Simulation summary

Within DFT-PBEsol, the (101) surface of Mn2FeAl3 [P4/mmm] (5.4 Å film) is found to have an electronic DOS in a window of about ±0.2 eV centered on the Fermi energy of 0.738 states/eV per atom, a spin polarization around the Fermi energy of -39.82 % and a max. atomic spin moment m<sub>s</sub> of 3.396 Bohr magnetons.

Within DFT-PBEsol, Cl<sub>Te</sub> (7-fold site) in KNaPtTe<sub>2</sub> [No. 36] (1/12 substitution) is found to have a total magnetic moment per cell of 0.994 Bohr magnetons and a max. atomic spin moment m<sub>s</sub> of 0.168 Bohr magnetons.

Within rSCAN, B substituting for C (site 6 of 6) in GeSiC3 [Cm] (1 in 18) (remark: doubtful: it includes the strain energy of another functional's geometry) is found to have a substitution energy of -2.49 eV.

ScAg3As2O8 [C2/m] was studied in DFT-PBEsol, where its compression modulus equals 103 GPa.

The (100) facet of CoNiCu [No. 129] (film 6.2 angstroms in thickness) was studied in rev-vdW-DF2, where its electronic DOS in a window of about ±0.2 eV centered on the Fermi energy equals 0.877 states/eV per atom, its spin polarization around the Fermi energy equals -58.85 % and its max. atomic spin moment m<sub>s</sub> equals 1.823 Bohr magnetons.

Sr<sub>2</sub>Hg<sub>3</sub>Al [No. 187] was studied in DFT-HSE06 (remark: doubtful: it includes the strain energy of another functional's geometry), where its formation energy from the elements equals -0.45 eV atom⁻¹.

The (010) facet of Li<sub>2</sub>S [No. 62] (film 5.6 angstroms in thickness) was studied in rSCAN, where its conduction band minimum below the vacuum level equals 1.98 eV.

Ru<sub>In</sub><sup>0</sup> in Ru<sub>2</sub>InSn [No. 123] (periodic cell with 32 atoms) was studied in DFT-PBEsol, where its electronic DOS in a window of about ±0.4 eV centered on the Fermi energy equals 0.644 states/eV per atom.